Computed values

Task: estimate the HSE12s result for Zr substituting for Hf in Ti3HfCN3 (space group Pm-3m) (1 in 4).
Answer: density of states within about 0.4 eV of the Fermi energy 0.309 states/eV per atom

Q: What does HSE12s give for the WTi<sub>3</sub>C<sub>4</sub>(100) surface (space group I4/mmm) (10.7 Å film)?
A: The density of states within about 0.2 eV of the Fermi energy is 0.220 states/eV per atom.

Task: estimate the rVV10 result for HfTaS2Se2 (space group Cm, No. 8).
Answer: density of states within about 0.2 eV of the Fermi energy 0.383 states/eV per atom

Q: What does r2SCAN give for a neutral H<sub>i</sub> center in ordered Si<sub>0.5</sub>Sn<sub>0.375</sub>Ge<sub>0.125</sub> (space group P-43m) (32-atom cell)?
A: The density of states within about 0.4 eV of the Fermi energy is 0.133 states/eV per atom.

Task: estimate the HSE06 result for a neutral v<sub>Pd</sub> center in Co<sub>3</sub>Pd (space group P4/mmm) (32-atom cell).
Answer: total magnetization of the cell 49.84 μ_B and highest spin magnetic moment among all atomic sites 2.178 μ_B

Task: estimate the r2SCAN+rVV10 result for the CuNiSbS<sub>3</sub>(001) surface (space group P2<sub>1</sub>2<sub>1</sub>2<sub>1</sub>) (12.1 Å film).
Answer: ionization potential (IP) 5.2 eV

Task: estimate the HSE06 result for a W<sub>Co</sub> center in Co<sub>2</sub>FeAl (space group Fm-3m) (1 in 16) (remark: doubtful: it includes the strain energy of another functional's geometry).
Answer: substitution energy 2.7 eV

Q: What does HISS+SOC give for a neutral v<sub>Si</sub> center (site 3 of 5) in SnSi<sub>5</sub>C<sub>4</sub>Ge<sub>2</sub> (space group Pm) (24-atom cell)?
A: The density of states within about 0.4 eV of the Fermi energy is 0.103 states/eV per atom.

Q: What does r2SCAN give for a neutral Cl vacancy in a sheet of CaOCl (24-atom cell) (remark: doubtful)?
A: The electron affinity is 5.2 eV.

Task: estimate the r2SCAN result for a (110) thin film of CdSnSb<sub>2</sub> (about 14 Å thick, with P for the outermost Sb).
Answer: ionization potential (IP) 4.9 eV

Q: What does PBEsol give for V<sub>2</sub>WSi<sub>6</sub> (space group C222)?
A: The density of states within about 0.2 eV of the Fermi energy is 0.471 states/eV per atom, the G<sub>H</sub> is 163.8 GPa, the polycrystalline Young's modulus (Hill) is 387.3 GPa, the Poisson's ratio (Hill) is 0.182, the v<sub>L</sub> (polycrystal) is 8.013 km/s and the transverse acoustic velocity v<sub>T</sub> in polycrystalline form is 4.995 km/s.

Task: estimate the r2SCAN result for the Cr<sub>5</sub>Mn(110) surface (space group C2/m) (10.6 Å film).
Answer: computed band-gap energy 0.0 eV